{"compound": "TaW6", "space_group": "Fmmm", "system": "+2% biaxial strain in the (010) plane", "method": "GFN1-xTB (tight binding)", "cell volume per atom [A^3/atom]": 17.4}
{"compound": "GeC", "space_group": "P63mc", "system": "on the lattice of SiC", "method": "PET-OMAD-S (machine-learned potential)", "lowest ω_opt(Γ) (< 0 if imaginary) [cm^-1]": 109.2}